- 4H-SiC (P6<sub>3</sub>mc), cadmium substituting for silicon (Cd<sub>Si</sub>), 4H polytype, charge +1, spin 3/2, on the hexagonal site of Si, about C3v symmetry, nucleus: C with 4 Si at 1.88 to 1.89 Å, 2.88 Å from the atom with the most spin, mean of 3 alike, the higher in isotropic coupling's size of 2 such: r2SCAN on HSE06 geometries spin density integrated over the atom's Voronoi cell 0.047 electrons
- orthorhombic HfO<sub>2</sub> (hafnium oxide) (Pca2<sub>1</sub>), zirconium substituting for hafnium complexed with silicon substituting for hafnium (Zr<sub>Hf</sub>–Si<sub>Hf</sub>), charge +1, spin 1/2, about C1 symmetry, nucleus: Hf with 7 O at 2.01 to 2.48 Å, 2.48 Å from the atom with the most spin: r2SCAN on HSE06 geometries (remark: the electron may be partly the host's own) spin density integrated over the atom's Voronoi cell -0.004 electrons